As₂Se₃ (Pnma); r2SCAN+rVV10; B/G: 2.44; speed of longitudinal sound waves: 2.72 km/s; transverse sound velocity: 1.40 km/s; Debye velocity: 1.57 km/s; θ_Debye: 160 K; minimum lattice contribution to the thermal conductivity: 0.36 W/(m·K); vs measured: As2Se3 (amorphous): longitudinal speed of sound = 2.25 km/s, transverse speed of sound = 1.29 km/s (290 K), Debye temperature = 144 K (low-temperature limit)
Ca₂MnN₃ (Cmce); r2SCAN shifted to the HSE06 gap; refractive index for 589 nm light polarised parallel to the a-axis: 3.82; b-axis refractive index at 589 nm: 3.09; refractive index for 589 nm light polarised parallel to the c-axis: 3.56
YAu₂(SO₄)₄ (C2/m); r²SCAN; 11 component of the elastic stiffness tensor in Voigt notation: 90.9 GPa; 12 component of the elastic stiffness tensor in Voigt notation: 24.6 GPa; 13 component of the elastic stiffness tensor in Voigt notation: 8.5 GPa; 22 component of the elastic stiffness tensor in Voigt notation: 150 GPa; 23 component of the elastic stiffness tensor in Voigt notation: 44.2 GPa; 33 component of the elastic stiffness tensor in Voigt notation: 84.8 GPa
CaCo₂GeN (Cmcm); r²SCAN; electronic density of states at the Fermi level N(E_F): 0.32 per eV per atom